First-principles data

1. carbon dioxide (No. 5): DFT-PBEsol density 2.643 g/cm³, mean distance to the nearest neighbour 1.387 Å, lattice constant a 6.061 Å, lattice constant b 9.992 Å, lattice constant c 4.008 Å, β of the conventional cell 114.3 °; vs measured: CO2 (solid, Pa-3): density = 1.56 g/cm³ (solid)
2. ZrRuSi2 (Pmn21): DFT-PBEsol density 6.888 g/cm³, mean distance to the nearest neighbour 2.517 Å, lattice constant a 3.899 Å, lattice constant b 6.020 Å, lattice constant c 5.104 Å, mean distance from the Ru site to its 7 nearest neighbours 2.500 Å
3. Cr2CuSe4 (No. 227), +0.8% uniaxial strain along [001]: DFT-PBEsol density 5.995 g/cm³, mean distance to the nearest neighbour 2.385 Å, shortest distance from Cu to its first shell of neighbours 2.346 Å, longest distance from Cu to its first shell of neighbours 2.346 Å, mean transverse strain -0.276 %; vs measured: unstrained Cr2CuSe4 (spinel, Fd-3m): density = 5.818 g/cm³ (ceramic, X-ray density)
4. LaSc3 (No. 225): DFT-PBE density 4.121 g/cm³, mean distance to the nearest neighbour 3.297 Å, lattice constant a 7.613 Å, mean distance from the Sc site to its 8 nearest neighbours 3.297 Å
5. Sr4GeBr4 (No. 215): DFT-PBEsol density 3.445 g/cm³, mean distance to the nearest neighbour 3.056 Å, lattice constant a 7.100 Å, mean distance from the Sr site to its 5 nearest neighbours 3.086 Å
6. NaBrF (No. 139): DFT (LDA) density 3.779 g/cm³, mean distance to the nearest neighbour 2.257 Å, lattice constant a 3.415 Å, lattice constant c 18.38 Å, mean distance from the Na site to its 5 nearest neighbours 2.381 Å
7. K3ScF2Cl4 (I4/mmm): DFT-r2SCAN density 1.564 g/cm³, mean distance to the nearest neighbour 2.454 Å, lattice constant a 9.008 Å, lattice constant c 8.949 Å, mean distance from the K site to its first shell of neighbours 2.882 Å
8. SnPbCsBr5 (No. 69): DFT-PBE density 4.790 g/cm³, mean distance to the nearest neighbour 3.005 Å, lattice constant a 12.13 Å, lattice constant b 12.16 Å, lattice constant c 16.15 Å, mean distance from the Br site to its first shell of neighbours 3.004 Å
9. wolframite-type indium orthovanadate (No. 13): DFT-PBEsol density 5.793 g/cm³, mean distance to the nearest neighbour 1.838 Å, lattice constant a 4.739 Å, lattice constant b 5.633 Å, lattice constant c 4.938 Å, β of the conventional cell 92.11 °; vs measured: InVO4 (phase not stated): density = 4.61 g/cm³ (crystalline phase)
10. α-gallia (No. 167): DFT-PBEsol density 6.400 g/cm³, mean distance to the nearest neighbour 1.932 Å, lattice constant a 5.005 Å, lattice constant c 13.45 Å, mean distance from the Ga site to its 6 nearest neighbours 2.005 Å; vs measured: density = 6.44 g/cm³ (alpha), a = 4.982, c = 13.439 Å (corundum)
11. manganese monoxide (No. 119): DFT-PBE density 4.579 g/cm³, mean distance to the nearest neighbour 2.032 Å, lattice constant a 3.403 Å, lattice constant c 4.444 Å, mean distance from the O site to its 4 nearest neighbours 2.032 Å; vs measured: MnO (Fm-3m): density = 5440 kg/m³ (293 K)
12. InAuO (Cmme), at 9 GPa: DFT-PBEsol density 10.75 g/cm³, mean distance to the nearest neighbour 2.086 Å, mean distance from the Au site to its 2 nearest neighbours 2.010 Å
13. Y3AlO6 (Cm): DFT-PBEsol density 4.659 g/cm³, mean distance to the nearest neighbour 2.010 Å, lattice constant a 13.20 Å, lattice constant b 3.457 Å, lattice constant c 6.096 Å, β of the conventional cell 92.93 °
14. Janus SnSSe (No. 156): PBE+D3(BJ) density 5.290 g/cm³, mean distance to the nearest neighbour 2.643 Å, lattice constant a 3.754 Å, lattice constant c 5.909 Å, mean distance from the Sn site to its 6 nearest neighbours 2.657 Å
15. ZnHg3SeTe3 (No. 160): DFT-PBE density 7.017 g/cm³, mean distance to the nearest neighbour 2.732 Å, lattice constant a 4.556 Å, lattice constant c 44.59 Å, mean distance from the Hg site to its 4 nearest neighbours 2.828 Å
16. cubic caesium lead iodide: DFT-PBEsol density 4.871 g/cm³, mean distance to the nearest neighbour 3.391 Å, lattice constant a 6.263 Å, mean distance from the Pb site to its 6 nearest neighbours 3.132 Å; vs measured: a = 6.289 Å (cubic perovskite)
17. PdTi2ZrSi4 (No. 6): DFT-PBEsol density 5.453 g/cm³, mean distance to the nearest neighbour 2.473 Å, lattice constant a 4.949 Å, lattice constant b 3.669 Å, lattice constant c 6.803 Å, β of the conventional cell 90.69 °
18. TiTaC2 (No. 123): DFT-PBEsol density 10.01 g/cm³, mean distance to the nearest neighbour 2.186 Å, lattice constant a 3.097 Å, lattice constant c 4.372 Å, mean distance from the Ti site to its 6 nearest neighbours 2.189 Å
19. TiNbN2 (I41/amd): DFT-r2SCAN density 6.896 g/cm³, mean distance to the nearest neighbour 2.131 Å, lattice constant a 4.333 Å, lattice constant c 8.659 Å, shortest distance from Nb to another atom 2.167 Å
20. calcium disilicide (No. 213): DFT-r2SCAN density 2.486 g/cm³, mean distance to the nearest neighbour 2.606 Å, lattice constant a 6.359 Å, mean distance from the Ca site to its 8 nearest neighbours 3.180 Å; vs measured: CaSi2 (C12, R-3m): density = 2.5 g/cm³
21. Sn2NiPtHf2 (No. 160): DFT-PBE density 11.43 g/cm³, mean distance to the nearest neighbour 2.673 Å, lattice constant a 4.434 Å, lattice constant c 21.72 Å, mean distance from the Hf site to its first shell of neighbours 2.875 Å
22. PtHf4C4Sn (P3m1): DFT-r2SCAN density 10.24 g/cm³, mean distance to the nearest neighbour 2.194 Å, lattice constant a 3.610 Å, lattice constant c 15.46 Å, mean distance from the Hf site to its first shell of neighbours 2.252 Å
23. Al2In5NAs6 (No. 44): DFT-PBEsol density 5.298 g/cm³, mean distance to the nearest neighbour 2.484 Å, lattice constant a 4.119 Å, lattice constant b 4.120 Å, lattice constant c 40.32 Å, mean distance from the N site to its 4 nearest neighbours 2.283 Å
24. Ta2S5 (No. 65): DFT-PBEsol density 5.201 g/cm³, mean distance to the nearest neighbour 2.370 Å, lattice constant a 4.854 Å, lattice constant b 14.55 Å, lattice constant c 4.722 Å, mean distance from the S site to its first shell of neighbours 2.404 Å
25. MgHgSe2 (P-4m2): DFT-PBEsol density 5.793 g/cm³, mean distance to the nearest neighbour 2.592 Å, lattice constant a 4.303 Å, lattice constant c 5.928 Å, mean distance from the Mg site to its 4 nearest neighbours 2.571 Å
26. Zr2PbBaS6 (No. 123): DFT-PBEsol density 4.895 g/cm³, mean distance to the nearest neighbour 2.678 Å, lattice constant a 4.962 Å, lattice constant c 9.912 Å, mean distance from the Zr site to its 6 nearest neighbours 2.480 Å
27. BiAuPd2 (No. 225): DFT-PBEsol density 14.50 g/cm³, mean distance to the nearest neighbour 2.845 Å, lattice constant a 6.569 Å, mean distance from the Au site to its 8 nearest neighbours 2.845 Å
28. Ca2TiNbO6 (P4/mmm): DFT-PBEsol density 4.375 g/cm³, mean distance to the nearest neighbour 2.086 Å, lattice constant a 3.917 Å, lattice constant c 7.840 Å, mean distance from the Ca site to its 12 nearest neighbours 2.775 Å
29. Pb3SSe2 (No. 139): DFT-PBEsol density 8.161 g/cm³, mean distance to the nearest neighbour 2.986 Å, lattice constant a 4.271 Å, lattice constant c 18.10 Å, mean distance from the Pb site to its 6 nearest neighbours 3.020 Å
30. Pb2GeSiO8 (I-4): DFT-r2SCAN density 8.073 g/cm³, mean distance to the nearest neighbour 1.795 Å, lattice constant a 4.848 Å, lattice constant c 11.26 Å
31. NbTiS4 (No. 65): DFT-PBEsol density 3.848 g/cm³, mean distance to the nearest neighbour 2.378 Å, lattice constant a 8.307 Å, lattice constant b 8.423 Å, lattice constant c 3.319 Å, shortest distance from Nb to another atom 2.404 Å
32. RbKAl2Cl8 (Cmmm): DFT-PBEsol density 2.472 g/cm³, mean distance to the nearest neighbour 2.507 Å, lattice constant a 9.024 Å, lattice constant b 9.025 Å, lattice constant c 7.624 Å, mean distance from the Cl site to its first shell of neighbours 2.323 Å